Calculated properties

compound & system & functional & remark & result \\
\hline
isolated O⁰–Ru⁰ atom pair & b = 0 trajectory on the lowest electronic state found, as a function of relative translational energy & scalar-relativistic r2SCAN & not checked against measurements & minimum approach distance at an energy of 1000 eV 0.4427 Å; minimum approach distance at an energy of 3000 eV 0.2889 Å \\
isolated Y⁰–Ta⁰ atom pair & b = 0 trajectory on the lowest electronic state found, as a function of relative translational energy & scalar-relativistic LDA & not checked against measurements & minimum approach distance at an energy of 300 eV 0.933 Å; minimum approach distance at an energy of 1000 eV 0.694 Å; minimum approach distance at an energy of 3000 eV 0.513 Å \\
isolated Mo⁰–Hf⁰ atom pair & b = 0 trajectory on the lowest electronic state found, as a function of relative translational energy & scalar-relativistic CCSD(T) & not checked against measurements; lacks spin-orbit coupling, which matters here; less sure, as one determinant describes the pair poorly & minimum approach distance at an energy of 1 eV 1.758 Å; minimum approach distance at an energy of 3 eV 1.687 Å \\
isolated Al⁰–Zn⁰ atom pair & b = 0 trajectory on the lowest electronic state found, as a function of relative translational energy & scalar-relativistic Hartree-Fock & not checked against measurements & minimum approach distance at an energy of 1000 eV 0.4571 Å; minimum approach distance at an energy of 3000 eV 0.3034 Å \\
isolated Si⁰–La⁰ atom pair & b = 0 trajectory on the lowest electronic state found, as a function of relative translational energy & scalar-relativistic CCSD(T) & not checked against measurements; less sure, as one determinant describes the pair poorly & minimum approach distance at an energy of 1 eV 1.929 Å; minimum approach distance at an energy of 3 eV 1.835 Å; minimum approach distance at an energy of 10 eV 1.648 Å; minimum approach distance at an energy of 30 eV 1.415 Å \\
isolated He⁰–I⁰ atom pair & b = 0 trajectory on the lowest electronic state found, as a function of relative translational energy & scalar-relativistic LDA & not checked against measurements & minimum approach distance at an energy of 1000 eV 0.2897 Å; minimum approach distance at an energy of 3000 eV 0.1662 Å \\
isolated Mg⁰–Fe⁰ atom pair & b = 0 trajectory on the lowest electronic state found, as a function of relative translational energy & scalar-relativistic CCSD(T) & not checked against measurements; less sure, as one determinant describes the pair poorly & minimum approach distance at an energy of 30 eV 1.147 Å \\
an isolated pair of neutral Cr and Nb atoms & lowest electronic state found, head-on collision, by centre-of-mass energy & scalar-relativistic PBE0 & not checked against measurements & minimum approach distance at an energy of 1 eV 1.617 Å; minimum approach distance at an energy of 3 eV 1.512 Å; minimum approach distance at an energy of 10 eV 1.368 Å; minimum approach distance at an energy of 30 eV 1.204 Å; minimum approach distance at an energy of 100 eV 0.992 Å; minimum approach distance at an energy of 300 eV 0.796 Å \\
isolated S⁰–Ar⁰ atom pair & b = 0 trajectory on the lowest electronic state found, as a function of relative translational energy & scalar-relativistic Hartree-Fock & not checked against measurements & minimum approach distance at an energy of 1000 eV 0.4407 Å; minimum approach distance at an energy of 3000 eV 0.2782 Å \\
isolated Ar⁰–Os⁰ atom pair & b = 0 trajectory on the lowest electronic state found, as a function of relative translational energy & scalar-relativistic PBE0 & not checked against measurements & minimum approach distance at an energy of 300 eV 0.840 Å; minimum approach distance at an energy of 1000 eV 0.605 Å; minimum approach distance at an energy of 3000 eV 0.4277 Å \\
isolated Ar⁰–Kr⁰ atom pair & b = 0 trajectory on the lowest electronic state found, as a function of relative translational energy & scalar-relativistic ωB97M-V & the same calculation in r2SCAN missed its lab check on noble gases' repulsion below 80 eV & minimum approach distance at an energy of 1 eV 2.548 Å; minimum approach distance at an energy of 3 eV 2.229 Å; minimum approach distance at an energy of 10 eV 1.848 Å; minimum approach distance at an energy of 30 eV 1.470 Å; minimum approach distance at an energy of 100 eV 1.085 Å; minimum approach distance at an energy of 300 eV 0.796 Å \\
an isolated pair of neutral Cr and Tc atoms & lowest electronic state found, head-on collision, by centre-of-mass energy & scalar-relativistic MP2 & not checked against measurements; far from CCSD(T), as second order isn't enough & minimum approach distance at an energy of 10 eV 1.286 Å; minimum approach distance at an energy of 30 eV 1.175 Å \\